DFT results

MACE-MPA-0 (machine-learned potential) gives rhodium-site iridium (Ir<sub>Rh</sub>) in orthorhombic MnRhSi (Pnma, No. 62) (sublattice concentration 1/8) a substitution energy E<sub>sub</sub> of 0.13 eV.
MACE-MPA-0 (machine-learned potential) predicts that nitrogen-site arsenic (As<sub>N</sub>) in tetragonal SrNbNO<sub>2</sub> (P4mm, No. 99) (sublattice concentration 1/8) has a substitution energy E<sub>sub</sub> of 2.16 eV.
GGA-PBEsol predicts that In substituting for Cd (site 3 of 4) in Cd4Zn4Se7Te (P3m1) (1 in 12) has a substitution energy E<sub>sub</sub> of 0.86 eV.
HSE predicts that indium-site tin (Sn<sub>In</sub>) in orthorhombic Sc<sub>4</sub>InAlN<sub>6</sub> (Pmm2, No. 25) (sublattice concentration 1/4) has a substitution energy E<sub>sub</sub> of 0.53 eV.
r2SCAN+SOC predicts that sulfur-site iodine (I<sub>S</sub>) in rhombohedral V<sub>2</sub>CS (R-3m, No. 166) (sublattice concentration 1/7) has a substitution energy E<sub>sub</sub> of 3.30 eV.
LDA gives tin-site indium (In<sub>Sn</sub>) in trigonal SnGeSi<sub>10</sub> (P3m1, No. 156) (sublattice concentration 1/4) (remark: doubtful) a substitution energy E<sub>sub</sub> of 0.37 eV.
GGA-PBEsol predicts that S substituting for Te in Y6ZnTe2 (P-62m) (1 in 6) has a substitution energy E<sub>sub</sub> of -0.10 eV.
r²SCAN predicts that lead-site gold (Au<sub>Pb</sub>) in galena (PbS) (sublattice concentration 1/16) (remark: doubtful: it includes the strain energy of another functional's geometry) has a substitution energy E<sub>sub</sub> of 1.98 eV.
optB88-vdW predicts that Na substituting for Ca in Ca3TlN (Pm-3m) (1 in 24) (remark: doubtful: it includes the strain energy of another functional's geometry) has a substitution energy E<sub>sub</sub> of 1.40 eV.
HSE predicts that antimony-site tellurium (Te<sub>Sb</sub>) (site 2 of 2) in monoclinic ordered Ga<sub>0.5</sub>Al<sub>0.5</sub>As<sub>0.75</sub>Sb<sub>0.25</sub> (Cm, No. 8) (sublattice concentration 1/6) (remark: doubtful: it includes the strain energy of another functional's geometry) has a substitution energy E<sub>sub</sub> of 0.64 eV.
HSE predicts that zinc-site manganese (Mn<sub>Zn</sub>) (site 1 of 2) in trigonal ordered Cd<sub>0.75</sub>Zn<sub>0.25</sub>S (P3m1, No. 156) (sublattice concentration 1/6) (remark: doubtful: it includes the strain energy of another functional's geometry) has a substitution energy E<sub>sub</sub> of -0.59 eV.
r2SCAN+rVV10 predicts that tellurium-site phosphorus (P<sub>Te</sub>) (site 2 of 4) in monoclinic ordered W<sub>0.5</sub>Mo<sub>0.5</sub>STe (Pm, No. 6) (sublattice concentration 1/8) has a substitution energy E<sub>sub</sub> of 0.50 eV.